DFT results

Q: What does HSE06 hybrid DFT give for a Be atom occupying a B lattice site next to a Be atom occupying a B lattice site in cubic boron nitride (charge -1, spin 1/2, about C2v symmetry, nucleus: B with 4 N at 1.49 to 1.58 Å, 1.49 Å from the atom with the most spin, mean of 2 alike) (remark: in a test radical the isotropic part was over 25% off the all-electron value)?
A: The boron-11 hyperfine tensor eigenvalue closest to zero is -12.9 MHz, the principal ¹¹B hyperfine coupling constant with the second-largest absolute value is -17.4 MHz, the principal ¹¹B hyperfine coupling constant with the largest absolute value is -18.8 MHz and the core contribution to A_iso(¹¹B) is 1.77 MHz.